DFT results

According to DFT (LDA), L12 triiron aluminide has a computed energy band gap of 0.00 eV. Experimentally, Fe3Al (Fm-3m) has a band gap of 0 eV (metallic, no gap).
At the PBEsol+DMFT level, NiAs-type chromium(II) sulfide (lattice parameters set to NbS values) shows a largest persistent d-electron local moment in the paramagnet of 3.682 μB and a max. instantaneous d moment of 3.864 μB.
According to DFT-PBEsol, YFe2Ga2C (space group P4/mmm) has a heat of formation of -0.43 eV atom⁻¹.
According to DFT-PBEsol, CsRbLiInH6 (space group P3m1, No. 156) has a Debye characteristic temperature from elastic data of 236.0 K.
According to DFT-PBEsol, Cu2GaAl2 (space group P-3m1) has a lowest zone-center optical phonon frequency (negative if imaginary) of 112.6 cm^-1, a phonon-limited basal-plane resistivity at 300 K of 7.813 μΩ cm, a phonon-induced electrical resistivity in the c direction at 300 K of 12.61 μΩ cm, a λ_e-ph of 0.356 and an electron mean free path λ (300 K) of 13.27 nm.
At the DFT (LDA) level, TiNi2Si2 (space group P4/mbm, No. 127) shows a density of states N(E) averaged over approximately E_F ± 0.2 eV of 0.614 states/eV per atom and a largest single-site spin moment (m_max) of 0.000 μB.
At the HSE06+BSE level, zircon-type lutetium orthovanadate (space group I41/amd, No. 141) (+2.4% [001] uniaxial strain) (remark: doubtful) shows an E_b (lowest direct exciton) of 1.033 eV, a lowest dipole-allowed exciton energy of 3.917 eV and a refractive index at 589 nm including excitonic effects of 2.204.
According to r2SCAN0, InGaAl4P6 (space group P3m1, No. 156) has a computed energy band gap of 2.81 eV.
According to DFT-r2SCAN, scheelite-type hafnium germanate ((001)-plane biaxial strain: +2.4%) has an out-of-plane strain normal to (001) of -1.924 %.
At the TASK level, LiYAuTl (space group F-43m, No. 216) shows a computed minimum direct energy gap of 0.814 eV.
At the r2SCAN+SOC level, Rb2NaInI4 (space group P2/m, No. 10) shows a computed minimum direct energy gap of 3.151 eV.
According to HSEsol, Ta2Ir (space group I4/mcm, No. 140) has a density of states N(E) averaged over approximately E_F ± 0.2 eV of 0.732 states/eV per atom.
According to DFT-HSE06, Cd3HgSTe3 (space group Pm) (at 6 GPa) has a cell length a of 7.150 angstrom, a b lattice parameter of 4.350 angstrom, a unit-cell edge length c of 7.544 angstrom, a ρ of 6.742 g/cm3, a mean nearest-neighbour (NN) spacing of 2.605 angstrom and a minimum first-shell distance around S of 2.481 angstrom.
According to rev-vdW-DF2, SrLi2GeS2Se2 (space group C2, No. 5) ((001)-plane biaxial strain: -2%) has an E_strain of 4.874 meV atom⁻¹ and an average of the two in-plane principal stresses (tension taken as positive) of -1.741 GPa.
At the AM05 level, BaCa3Pd (space group Pm-3m, No. 221) shows a heat of formation of -0.24 eV atom⁻¹.
According to SevenNet-0 (machine-learned potential), MgPtH4 (space group Immm, No. 71) (remark: doubtful: it relaxed to a cell whose proportions differ from the given one's by over 8%) has a bulk modulus B of 35 GPa.